Simulation summary

rhombohedral ordered PbSe₀.₅Te₀.₅ (R3m), (112̄0) surface plane, film 6.5 angstroms in thickness / PET-OMAD-S (machine-learned potential) / surface energy: 0.34 J/m²
rhombohedral MgIrZn₂O₆ (R3), neutral H interstitial, supercell of 40 atoms / r2SCAN / largest shift of a host atom: 1.010 Å